Simulation summary

| compound | space group | functional | refractive index extrapolated to infinite wavelength | high-frequency dielectric constant ε_∞ | index of refraction at 589 nm | long-wavelength refractive-index anisotropy | birefringence (λ = 589 nm) | photon energy at which the direct absorption coefficient reaches 1 μm⁻¹ [eV] |
|---|---|---|---|---|---|---|---|---|
| orthorhombic K6Po2Se | Immm | r2SCAN shifted to the HSE06 gap + SOC | 1.97 | 3.86 | 2.24 | 0.004 | 0.059 | 2.00 |